Compound, System, Method, Remark, Result
SiO2 on Si0.5Ge0.5(001) pseudomorphic to Si, "Si dangling bond (backed by two Si and one Ge, a model of the Pb1 centre) near the interface, 1.0 Å into the Si0.5Ge0.5 from interface 1, total charge 0, reaction: Si• + NH3 → Si-NH2 + H", r²SCAN, "one path at one site in one model; the bonds that change differ from those named; the released atom ends up bonded, not free; not checked against measurements", forward barrier height 1.67 eV
a regular Si-O bond near the interface of amorphous Hf0.5Zr0.5O2 on amorphous SiO2, "1.5 Å into the amorphous SiO2 from interface 1, total charge 0, reaction: Si-O + H2 → Si-H + H-O", RPBE, one path at one site in one model; not checked against measurements, forward barrier height 0.51 eV; barrier height for the reverse reaction 0.54 eV; energy of reaction (final minus initial state) -0.04 eV
dangling bond on a Si atom back-bonded to two Si atoms and one O atom near the HfO2/SiO2/Si(001) interface (model 2), "0.5 Å into the Si from interface 1, the upper (001) face of Si against SiO2, total charge 0, reaction: Si• + HF → Si-F + H", HISS, "one path at one site in one model; the released atom ends up bonded, not free; an end point may not be fully relaxed; the reactants have a lower arrangement; not checked against measurements", forward barrier height 1.13 eV; energy of reaction (final minus initial state) -2.15 eV
regular As-As bond near the Al2O3/As-terminated In0.5Ga0.5As(001) interface, "1.2 Å into the In0.5Ga0.5As from interface 2, the lower As-terminated (001) face of In0.5Ga0.5As against Al2O3, total charge 0, reaction: among the atoms of As-As + HF, a step that breaks As-H, As-As and Al-F and forms As-As, As-H, Al-O, Al-F, O-Al and Al-F", HSE, one path at one site in one model; a more direct path may be much lower; not checked against measurements, forward barrier height 1.12 eV; barrier height for the reverse reaction 2.09 eV